Calculated properties

Calculations on tetragonal TaCuGe2 (space group P4/nmm) with r2SCAN yield a number of electrons in occupied 5d states per Ta atom of 4.3, an occupied Ta 5d band center relative to the Fermi level of -3.15 eV, a number of electrons in occupied 3d states per Cu atom of 9.7, an occupied Cu 3d band center relative to the Fermi level of -3.96 eV, a number of electrons in occupied 4s states per Ge atom of 1.3 and an occupied Ge 4s band center relative to the Fermi level of -9.79 eV.

Calculations on orthorhombic BaPd2Sn (space group Pmmn) with r2SCAN yield an interband part of Im ε(ω) at a photon energy of 0.5 eV of 30, an interband part of Im ε(ω) at a photon energy of 0.75 eV of 24, an interband part of Im ε(ω) at a photon energy of 1 eV of 19, an interband part of Im ε(ω) at a photon energy of 1.25 eV of 14, an interband part of Im ε(ω) at a photon energy of 1.5 eV of 13 and an interband part of Im ε(ω) at a photon energy of 2 eV of 12.

With r2SCAN, we obtain for orthorhombic CeNiSn (space group Pnma) a reflectivity at 450 nm of 44 %, a reflectivity at 550 nm of 46 %, a reflectivity at 633 nm of 51 % and a reflectivity at 650 nm of 51 %.

Calculations on tetragonal Sc2AuAl (space group P4/mmm) with r2SCAN yield a real part of the relative permittivity at 633 nm of 1.3 and an ε_2 at 633 nm of 15.